LAK ΔSCF on r²SCAN geometries run on melt-quenched amorphous InGaZnO4 (quench rate 3 K/ps), nearest metal to an H on metal at interstitial H (charge -1) (remark: not checked against measurements; a learned potential made the glass; without the cell's charged background, about 0.2 eV higher per unit of positive charge; most sites include a lasting rearrangement of the glass; most sites probably have a lower form) finished: core-level In 3d binding-energy shift (relative to its element's mean in the defect-free film, mean over 7 sites where that is In) = -0.10 eV, core-level In 3d binding-energy shift (relative to its element's mean in the defect-free film, lowest of 7 sites where that is In) = -0.38 eV, core-level In 3d binding-energy shift (relative to its element's mean in the defect-free film, highest of 7 sites where that is In) = 0.54 eV, core-level Zn 2p binding-energy shift (relative to its element's mean in the defect-free film, mean over 15 sites where that is Zn) = -0.07 eV, core-level Zn 2p binding-energy shift (relative to its element's mean in the defect-free film, lowest of 15 sites where that is Zn) = -0.54 eV, core-level Zn 2p binding-energy shift (relative to its element's mean in the defect-free film, highest of 15 sites where that is Zn) = 0.21 eV